Computed values

At the DFT-PBE level, CdP [Pbca] (remark: doubtful) shows an electron effective mass of 0.26 m_e.

At the DFT-PBE level, WMo3S8 [Imm2] (remark: doubtful) shows an electron effective mass of 0.58 m_e.

At the DFT-PBEsol level, HZO (HfZrO4) [I4_1/a] (uniaxial ε_[001] = +2.4%, ε_⊥ = 0) shows an electron effective mass of 0.86 m_e.

At the DFT-PBEsol level, Hf2SnGeO8 [Cmm2] shows an electron effective mass of 0.42 m_e.

According to DFT-r2SCAN, cinnabar (mercury sulfide) has an electron effective mass of 0.56 m_e. In the lab, HgS (sphalerite, F-43m) shows an electron mass of 0.045 m_e.

According to revTPSS, GaInCu2O4 [P2/m] has an electron effective mass of 0.48 m_e.

According to DFT-PBE, Ga2Zn3O6 [R3m] has an electron effective mass of 0.17 m_e.

According to DFT-PBEsol, CdNa6Br8 [Fm-3m] (lattice fixed to that of Na6CdCl8) has an electron effective mass of 0.36 m_e.

At the optB88-vdW level, Mg7S4Se3 [R3m] shows an electron effective mass of 0.23 m_e.

At the DFT-PBEsol level, a 2D sheet of Hf2Se3S (-0.8% uniaxial strain along the shortest lattice vector) shows an electron effective mass of 0.30 m_e.

According to LDA+U, WHfO5 [I4mm] has an electron effective mass of 0.42 m_e.

At the DFT-PBEsol level, corundum-type rhodium(III) oxide shows an electron effective mass of 2.66 m_e.

At the DFT-PBE level, Zr3SrBa2O9 [Pmm2] shows an electron effective mass of 0.52 m_e.

According to r²SCAN+rVV10, Hf3ZrO8 [Amm2] (+1.6% uniaxial strain along [100]) has an electron effective mass of 0.89 m_e.

According to DFT-PBEsol, Al3Ga2InN6 [Cm] (under uniaxial strain of +3% in the [100] direction) has an electron effective mass of 0.23 m_e.

At the DFT-PBEsol level, Hf2SrCaO6 [P4/mmm] shows an electron effective mass of 0.47 m_e.